Computed values

- Ba2SnO4(001) (I4/mmm) with a PdSi(011) (Pnma) overlayer: r²SCAN+rVV10 (remark: this method failed a lab check: work of separation) work of separation per unit area 1.31 J/m^2
- Ge2ON2(010) (Cmc2_1) with an Al2O3(01-12) (R-3c) overlayer: r²SCAN+rVV10 work of separation per unit area 2.09 J/m^2, shortest film–substrate distance 1.85 Å, interface dipole -0.736 eV
- CaMg2N2(0001) (P-3m1) with a ScN(100) (Fm-3m) overlayer: r²SCAN+rVV10 work of separation per unit area 1.13 J/m^2, shortest film–substrate distance 2.20 Å, interface dipole 0.116 eV
- Fm-3m KBr(100) on F-43m InSb(100): r²SCAN+rVV10 work of separation per unit area 0.302 J/m^2, shortest film–substrate distance 3.17 Å, interface dipole -1.14 eV
- Rb2PbCl6(100) (Fm-3m) with a KF(100) (Fm-3m) overlayer: r²SCAN+rVV10 work of separation per unit area 0.198 J/m^2, shortest film–substrate distance 2.72 Å, interface dipole -0.220 eV
- P42/mnm MgF2(100) on R-3m RbNdO2(10-14): r²SCAN+rVV10 work of separation per unit area 0.445 J/m^2, shortest film–substrate distance 1.95 Å, interface dipole 1.77 eV
- MgI2(0001) (P-3m1) with a CuSe2(010) (Pnnm) overlayer: r²SCAN+rVV10 (remark: this method failed a lab check: work of separation) work of separation per unit area 0.229 J/m^2
- CaTe(100) (Fm-3m) with a NbN(10-10) (P-6m2) overlayer: r²SCAN+rVV10 (remark: this method failed a lab check: work of separation) work of separation per unit area 0.440 J/m^2